Computed values

formula, space group, case, method, formation energy [eV]
Co1 Mo2 Ni1, P4/mmm, "Co_Ni⁰ defect, supercell size: 32 atoms, reference: pure elements", PBEsol, -0.02